AgCuF6 [P312]
functional: DFT (r2SCAN)
density ρ: 5.00 g/cm^3
cohesive energy Ec: 2.91 eV per atom